DFT results

| Compound | Symmetry | System | Theory | Remark | Result |
|---|---|---|---|---|---|
| tetragonal ordered W₀.₅Mo₀.₅O₃ | No. 99 | neutral O vacancy (VO) (next to 1 Mo), periodic cell with 32 atoms | r2SCAN meta-GGA | - | mean outward shift of the defect site's first shell of neighbours 0.477 Å; largest shift of a host atom 0.477 Å |
| polar orthorhombic zirconium(IV) oxide | - | neutral Zr vacancy (VZr), O-rich limit, 24-atom supercell | r²SCAN+rVV10 | doubtful: it includes the strain energy of another functional's geometry | formation energy 5.68 eV |
| tetragonal MgY₂Ge₂ | No. 127 | - | DFT (PBE) | - | density of states within about 0.4 eV of the Fermi level 0.313 states/eV per atom |
| TiH₂ (titanium(II) hydride) | - | (110) film, approximately 8 Å thick | PBE+SOC | - | density of states within about 0.2 eV of the Fermi level 0.504 states/eV per atom |
| cubic ordered Sn₀.₁₂₅Si₀.₃₇₅Ge₀.₅ | No. 215 | Sb replacing Sn (SbSn), 1-in-4 replacement | vdW-DF-cx | doubtful: it includes the strain energy of another functional's geometry | substitution energy 0.67 eV |
| rhombohedral Hf₅Al₂C₃ | No. 166 | - | r2SCAN meta-GGA | doubtful: it includes the strain energy of another functional's geometry | formation energy -0.90 eV/atom |
| MoGeSi | I4mm | (110) surface, 9.2 Å film | MACE-MPA-0 (machine-learned potential) | - | surface energy 1.55 J/m2 |
| orthorhombic ordered Zr₀.₅Ti₀.₅Si | No. 31 | - | PET-OMat-S (machine-learned potential) | without LO-TO splitting | highest zone-center phonon 410 cm-1 |